TlCoF3 [Pm-3m], at a temperature of 300 K
functional: r2SCAN+U
phonon thermal conductivity (κ_ph): 2.9 W/(m K)
isotopically pure lattice thermal conductivity: 2.9 W/(m K)
lattice thermal conductivity at a crystallite size of 100 nm: 2.5 W/(m K)
lattice thermal diffusivity: 1.1 mm²/s
C_V/V: 2.68 MJ/(m³ K)
heat-capacity-weighted relative anharmonic linewidth (% of phonon frequency): 4.2